Compound	Symmetry	Functional	Result
C17H19NO2	P-1	r²SCAN+rVV10	per-atom electron population of the occupied N(2p) states 3.5; mean energy of the filled nitrogen 2p states measured from the valence band edge -3.66 eV
orthorhombic IrSc3Zn	#63	r2SCAN	per-atom electron population of the occupied Sc(3d) states 1.9; EF-referenced center of mass of the occupied Sc 3d partial DOS -1.97 eV; per-atom electron population of the occupied Ir(5d) states 8.1; EF-referenced center of mass of the occupied Ir 5d partial DOS -3.10 eV; per-atom electron population of the occupied Zn(3d) states 9.9; EF-referenced center of mass of the occupied Zn 3d partial DOS -7.61 eV
tetragonal AcAgF4	#123	r2SCAN	per-atom electron population of the occupied Ag(4d) states 10; mean energy of the filled silver 4d states measured from the valence band edge -0.45 eV; per-atom electron population of the occupied Ac(6d) states 0.8; mean energy of the filled actinium 6d states measured from the valence band edge -4.12 eV; per-atom electron population of the occupied Ac(5f) states 0.4; mean energy of the filled actinium 5f states measured from the valence band edge -3.54 eV
monoclinic As3H2Mg3NaO12	#15	r2SCAN	per-atom electron population of the occupied H(1s) states 0.4; mean energy of the filled hydrogen 1s states measured from the valence band edge -6.73 eV; per-atom electron population of the occupied As(4s) states 0.5; mean energy of the filled arsenic 4s states measured from the valence band edge -8.41 eV; per-atom electron population of the occupied As(4p) states 1.2; mean energy of the filled arsenic 4p states measured from the valence band edge -4.54 eV
MgFeRhPt	F-43m	r2SCAN	per-atom electron population of the occupied Fe(3d) states 6.4; EF-referenced center of mass of the occupied Fe 3d partial DOS -4.32 eV; per-atom electron population of the occupied Rh(4d) states 8.6; EF-referenced center of mass of the occupied Rh 4d partial DOS -2.88 eV; per-atom electron population of the occupied Pt(5d) states 9.2; EF-referenced center of mass of the occupied Pt 5d partial DOS -4.08 eV
CaNi3B2	P6422	r2SCAN	per-atom electron population of the occupied Ni(3d) states 8.8; EF-referenced center of mass of the occupied Ni 3d partial DOS -2.61 eV; per-atom electron population of the occupied B(2p) states 2.8; EF-referenced center of mass of the occupied B 2p partial DOS -4.16 eV
tetragonal FeGaRh4Zn2	#123	r2SCAN	per-atom electron population of the occupied Ga(4s) states 1.2; EF-referenced center of mass of the occupied Ga 4s partial DOS -7.31 eV; per-atom electron population of the occupied Ga(4p) states 2.4; EF-referenced center of mass of the occupied Ga 4p partial DOS -3.95 eV
monoclinic InPtTi4	#12	r2SCAN	per-atom electron population of the occupied In(5p) states 2.7; EF-referenced center of mass of the occupied In 5p partial DOS -2.82 eV
C11H13NO3	P21	r²SCAN+rVV10	per-atom electron population of the occupied N(2p) states 2.5; mean energy of the filled nitrogen 2p states measured from the valence band edge -6.70 eV
Zr3O3N2	Cmc21	r2SCAN	per-atom electron population of the occupied Zr(4d) states 1.9; mean energy of the filled zirconium 4d states measured from the valence band edge -3.30 eV; per-atom electron population of the occupied O(2p) states 4.9; mean energy of the filled oxygen 2p states measured from the valence band edge -3.74 eV; per-atom electron population of the occupied N(2p) states 4.2; mean energy of the filled nitrogen 2p states measured from the valence band edge -1.40 eV
hexagonal DyGe6Mn6	#191	r2SCAN	per-atom electron population of the occupied Dy(5d) states 2.5; EF-referenced center of mass of the occupied Dy 5d partial DOS -3.15 eV; per-atom electron population of the occupied Mn(3d) states 5.9; EF-referenced center of mass of the occupied Mn 3d partial DOS -2.08 eV; per-atom electron population of the occupied Ge(4s) states 1.4; EF-referenced center of mass of the occupied Ge 4s partial DOS -8.96 eV
trigonal F6Hg3MnO2	#164	r²SCAN+U+rVV10	per-atom electron population of the occupied Hg(5d) states 9.8; mean energy of the filled mercury 5d states measured from the valence band edge -4.39 eV; per-atom electron population of the occupied Mn(3d) states 4.6; mean energy of the filled manganese 3d states measured from the valence band edge -4.20 eV; per-atom electron population of the occupied O(2p) states 5.1; mean energy of the filled oxygen 2p states measured from the valence band edge -2.50 eV
triclinic C6H16F2N2O6SU	#2	r²SCAN+rVV10	per-atom electron population of the occupied U(5f) states 2.6; mean energy of the filled uranium 5f states measured from the valence band edge -1.62 eV; per-atom electron population of the occupied C(2p) states 3.0; mean energy of the filled carbon 2p states measured from the valence band edge -3.84 eV; per-atom electron population of the occupied O(2p) states 4.7; mean energy of the filled oxygen 2p states measured from the valence band edge -2.31 eV
monoclinic Ag3Pd7	#12	r2SCAN	per-atom electron population of the occupied Pd(4d) states 9.4; EF-referenced center of mass of the occupied Pd 4d partial DOS -2.18 eV; per-atom electron population of the occupied Ag(4d) states 9.8; EF-referenced center of mass of the occupied Ag 4d partial DOS -4.20 eV
ZrMoAl	Imma	r2SCAN	per-atom electron population of the occupied Zr(4d) states 2.9; EF-referenced center of mass of the occupied Zr 4d partial DOS -1.68 eV; per-atom electron population of the occupied Mo(4d) states 5.4; EF-referenced center of mass of the occupied Mo 4d partial DOS -2.10 eV; per-atom electron population of the occupied Al(3p) states 2.3; EF-referenced center of mass of the occupied Al 3p partial DOS -2.82 eV
tetragonal Ge3Ni12Ti	#123	r2SCAN	per-atom electron population of the occupied Ge(4p) states 3.1; EF-referenced center of mass of the occupied Ge 4p partial DOS -4.96 eV